DFT results

Within PBEsol on r2SCAN+rVV10 geometries, a freestanding polar orthorhombic (Pmn2_1) HfO₂ (011) slab with 5 cation layers (indexed on a 3.4 × 5.1 × 3.8 Å cell, at -1.5% biaxial strain, bare, faces named by its polarization as cut) (remark: not checked against measurements; the film left that phase as it relaxed, and what it became depends on the search) is found to have a slab excess energy over the equally strained bulk, divided by the combined area of both faces of 0.839 J/m^2, a relative energy (unstrained monoclinic P21/c bulk taken as zero) of 353.0 meV per cation and a vacuum level step across the film (positive-polarization side minus negative-polarization side) of 0.00 eV.
Within LDA on r2SCAN+rVV10 geometries, a slab model of the tetragonal Hf₀.₅Zr₀.₅O₂ (001) surface (P42/nmc, free-standing, 6 cation layers) (indexed on a 3.6 × 3.6 × 5.2 Å cell, Hf and Zr in alternate planes, with 1 HF taken up on each face per 26 Å² cell) (remark: not checked against measurements; the film left that phase as it relaxed, and what it became depends on the search) is found to have a surface excess energy per unit area relative to the parent crystal and gaseous HF at 0 K, averaged over both sides of -0.169 J/m^2 and a total energy referenced to the bulk monoclinic (P21/c) crystal and isolated HF molecules at T = 0 K of 39.6 meV per cation.
Within r2SCAN+rVV10, an unsupported (0001) nanosheet of 6 cation layers taken from the wurtzite polymorph of ZnO (P6_3mc) (2×2 cell, with 1 × (F⁻ added on the positive face and H⁺ added on the negative face) per 36 Å² cell) (remark: not checked against measurements; unsure, as the film's gap is nearly or fully closed in r2SCAN+rVV10; includes the effect of the field from its faces' net charge) is found to have a surface excess energy per unit area relative to the parent crystal and gaseous HF at 0 K, averaged over both sides of 1.099 J/m^2 and a ΔE vs. bulk WZ (P63mc) + free HF at 0 K of 206.6 meV per cation.